Computed values

silicon (Si), H interstitial defect (Hᵢ), net spin 1 μB at charge 0 and 0 μB at charge -1, in a metastable form at charge 0 by DFT-r2SCAN (remark: one charge is never the lowest (negative U)) => total mass-weighted distortion ΔQ (0/-1) 1.30 amu^½ Å, maximum displacement of any atom between the q = 0 and q = -1 geometries 0.23 Å
alpha-quartz SiO2 (P3221), C on O's site, net spin 1 μB at charge +1 and 2 μB at charge 0, in a metastable form at charge 0 by DFT-r2SCAN (remark: one charge is never the lowest (negative U)) => total mass-weighted distortion ΔQ (+1/0) 10.48 amu^½ Å, maximum displacement of any atom between the q = +1 and q = 0 geometries 0.82 Å